Computed values

1. Ir3Rb2CsSe6 (Cm): GGA-PBEsol bulk modulus B 62 GPa
2. NbHfWO6 (P1), lattice fixed to that of WHfTiO6: MACE-MPA-0 (machine-learned potential) (remark: without LO-TO splitting) highest optical phonon frequency at Γ 754 cm-1
3. ScRbSe2 (R-3m): MS2 theoretical band gap 1.83 eV
4. orthorhombic ZnSiN2 (Pna21): r2SCAN+D3(BJ)-ATM lowest optical-branch frequency at the BZ center (negative for an imaginary mode) 145.8 cm-1, orientationally averaged electronic relative permittivity εr,∞ 4.782, long-wavelength index of refraction (isotropic average) 2.187 [experiment: ZnSiN2 (Pna21): refractive index = 2.179 (film, at 676.4 nm, in the basal plane, TE min guided mode, assumed to be n_x)]
5. PdCo4Pt (P2/m), lattice fixed to that of MnCo4Pd: PBEsol+DMFT long-time d-shell moment in the paramagnet (maximum over sites) 1.166 Bohr magnetons, instantaneous d-shell moment (maximum over sites) 1.750 Bohr magnetons, quasiparticle mass enhancement factor m*/mb 2.830
6. Na2CdGeS4 (I-42m): GGA-PBEsol harmonic mean of the directional hole effective masses 1.095 m0, Voigt–Reuss–Hill shear modulus 13.46 GPa, isotropic Young's modulus in the Voigt–Reuss–Hill (VRH) scheme 35.55 GPa, elastic modulus C11 46.77 GPa, elastic modulus C12 25.53 GPa, elastic modulus C13 14.24 GPa
7. Sc5Ga3N8 (P4mm): PET-MAD-S 1.6 (machine-learned potential) atomic volume 10.7 Å^3/atom
8. SnGa2Ni2 (P-3m1), under biaxial strain of -3% in the (0001) plane: GGA-PBEsol near-Fermi-level density of states (DOS, window half-width ≈ 0.2 eV) 0.257 states/eV per atom, elastic strain energy 18.77 meV/atom, average in-plane stress (tensile positive) -6.577 GPa